DFT results

compound & system & method & remark & ΔE_diss(0 K) [eV] \\
\hline
gas-phase dissociation IrMe3 → IrMe2 + CH3 & - & PBE0-D3(BJ)//ωB97X-D3(BJ) & not checked against measurements & 2.66 \\
gas-phase dissociation Si(NsBu2) → Si + NsBu2 & - & ωB97M-V//ωB97X-D3(BJ) & not checked against measurements & 3.80 \\
dissociation of gaseous GeF4(PH3) into GeF4 and PH3 & - & B2GP-PLYP-D3(BJ)//ωB97X-D3(BJ) & not checked against measurements & 0.10 \\
dissociation of CHF2CHF into CHF2CH and F in the gas phase & parent molecule: 1,2,2-trifluoroethyl radical & ωB97M-V//ωB97X-D3(BJ) & not checked against measurements & 5.23 \\
the gas-phase dissociation PdCp(NH2) → Pd(NH2) + Cp & - & PBE0-D3(BJ)//ωB97X-D3(BJ) & not checked against measurements & 2.22 \\
the gas-phase dissociation hmds → (CH3)3SiN + SiMe3 & parent molecule: bis(trimethylsilyl)aminyl radical & r²SCAN-D4//ωB97X-D3(BJ) & not checked against measurements & 4.27 \\
dissociation of TaF5 into TaF4 and F in the gas phase & - & ωB97M-V//ωB97X-D3(BJ) & not checked against measurements & 5.97 \\
dissociation of HfCl(NH3) into Hf(NH3) and Cl in the gas phase & - & PBE0-D3(BJ)//ωB97X-D3(BJ) & not checked against measurements & 5.52 \\
dissociation of gaseous CF3CH2OH into CF3 and CH2OH & parent molecule: 2,2,2-trifluoroethanol & PBE0-D3(BJ)//ωB97X-D3(BJ) & not checked against measurements & 3.88 \\
the gas-phase dissociation SiH(NMe2) → SiH + NMe2 & - & PBE0-D3(BJ)//ωB97X-D3(BJ) & not checked against measurements & 3.94 \\
dissociation of SnCl(NH2)2 into Sn(NH2)2 and Cl in the gas phase & - & CCSD(T)//ωB97X-D3(BJ) & not checked against measurements & 2.00 \\
the gas-phase dissociation Hf(CF3)Cl3 → HfCl3 + CF3 & - & ωB97M-V//ωB97X-D3(BJ) & not checked against measurements & 3.23 \\
dissociation of SiBrI3 into SiI3 and Br in the gas phase & - & CCSD(T)//ωB97X-D3(BJ) & not checked against measurements & 3.53 \\
the gas-phase dissociation MnH(CO)4 → Mn(CO)4 + H & - & ωB97M-V//ωB97X-D3(BJ) & not checked against measurements; a ground state's spin is unsure & 2.89 \\
dissociation of GeF2Cl into GeFCl and F in the gas phase & - & r²SCAN-D4//ωB97X-D3(BJ) & not checked against measurements & 3.22 \\
dissociation of RhF(CO)3 into Rh(CO)3 and F in the gas phase & - & PBE0-D3(BJ)//ωB97X-D3(BJ) & not checked against measurements & 4.14 \\
the gas-phase dissociation OsO3F2 → OsO2F2 + O & - & B2GP-PLYP-D3(BJ)//ωB97X-D3(BJ) & not checked against measurements & 3.97 \\
the gas-phase dissociation IrCp(NH3) → Ir(NH3) + Cp & - & PBE0-D3(BJ)//ωB97X-D3(BJ) & not checked against measurements & 3.57 \\
gas-phase dissociation SiHMe(OEt)2 → SiMe(OEt)2 + H & - & PBE0-D3(BJ)//ωB97X-D3(BJ) & not checked against measurements & 3.84 \\
gas-phase dissociation MoCl4(PMe3) → MoCl3(PMe3) + Cl & - & PBE0-D3(BJ)//ωB97X-D3(BJ) & not checked against measurements; a ground state's spin is unsure & 3.39 \\
gas-phase dissociation EtPO3H2 → PO(OH)2 + C2H5 & parent molecule: ethylphosphonic acid & PBE0-D3(BJ)//ωB97X-D3(BJ) & not checked against measurements & 3.73 \\
dissociation of MoO2ClI into MoO2I and Cl in the gas phase & - & r²SCAN-D4//ωB97X-D3(BJ) & not checked against measurements & 4.39 \\
gas-phase dissociation Ti(MeCp)I3 → Ti(MeCp)I2 + I & - & ωB97M-V//ωB97X-D3(BJ) & not checked against measurements; far from the other functionals & 1.91 \\
dissociation of SnCl2(OH)2 into SnCl(OH)2 and Cl in the gas phase & - & CCSD(T)//ωB97X-D3(BJ) & not checked against measurements & 3.71 \\